Computed values

the aqueous equilibrium [Ru(H2O)6]³⁺ + C2O4²⁻ ⇌ [Ru(C2O4)(H2O)4]⁺ + 2 H2O (ligand, in any protonation state: oxalate) was studied in PBE0-D3(BJ)/SMD//B3LYP-D4 with 12 explicit outer waters (remark: the same calculation in ωB97M-V/SMD missed its lab check; the method's mean absolute error on like measurements is 2.2 log units), where its decadic logarithm of the complexation constant at 25 °C equals 13.9.

indium-doped wurtzite GaN (33.3% of cation sites) ((0001) film at +2% biaxial strain, one quasi-random Ga32In16N48 cell) was studied in r2SCAN (remark: not checked against measurements), where its piezoelectrically stiffened longitudinal sound velocity along the c axis equals 6.90 km/s.

Within r2SCAN, the N_i defect in monoclinic hafnium oxide (P21/c) (in its lowest form at each charge) (remark: not checked against measurements) is found to have a charge-state +2 relaxation volume, Fermi level pinned to the valence band edge of 4.3 Å3 and a ΔV_rel (q = +2, E_F = E_C) of 6.0 Å3.

cyclo[CH2CHCHCHCHCHCHCH]* + O* → cyclo[CCHCH2CHCHCHCHCH]* + OH* on Cu(111) was studied in r2SCAN+rVV10//rev-vdW-DF2 (remark: not checked against measurements), where its reaction energy for separately adsorbed reactants and products equals 0.23 eV.

The reaction Mo(PhEt)2 → C16H19Mo* + H* (by C-H scission; Mo(PhEt)2 = bis(ethylbenzene)molybdenum) at a full inhibitor layer of aniline (bound by aniline → C6H6N* + ½ H2; 2.0 per nm²) on clean W(110) (1.48 nm² cell, gas at 10 Pa) was studied in transition-state theory on r2SCAN+rVV10 (remark: not checked against measurements; a structure isn't fully relaxed; with estimated vibrations), where its log10 of the reaction probability at 250 °C equals 0.0.

gaseous Mo(C2H4)(CO)⁻ (doublet, anion of: carbonyl(ethylene)molybdenum) was studied in B2GP-PLYP-D3(BJ)//ωB97X-D3(BJ) (remark: a ground state's spin is unsure), where its electronic energy of the sextet relative to the doublet equals 0.46 eV and its ΔE_elec (quartet − doublet) equals 0.47 eV.

Within ωB97M-V/SMD//B3LYP-D4, ethylenediamine-assisted hydrolysis of the Si–N bond in the silicon nitride cluster model Si(NH2)2F-NHSiH3 in aqueous solution (3 further explicit waters, etchant at 1 mol/L, associative path) (remark: this method missed its lab check; probably overstates the barrier, as another protonated group would leave first; ωB97M-V's Si-N barriers are far below those from measured etch rates) is found to have a ΔG‡ at 25 °C (maximum rise in G from the reactants or any prior on- or off-path minimum) of 56.3 kJ mol⁻¹ and a common logarithm of the transition-state theory (TST) rate per bond per second in 1 molar etchant at 25 °C of 2.9.

Within r2SCAN + a Boltzmann size-effect model, CdAu3 (Pm-3m) ((111) top surface, current in that plane and perpendicular to [10-1], single crystal with fully diffuse surfaces) (remark: not checked against measurements; its bulk resistivity comes from a calculation that missed its lab check) is found to have a film resistivity ρ at t = 5 nm, T = 295 K of 14.1 micro-ohm cm, a film resistivity ρ at t = 10 nm, T = 295 K of 10.3 micro-ohm cm and a film resistivity ρ at t = 20 nm, T = 295 K of 8.25 micro-ohm cm.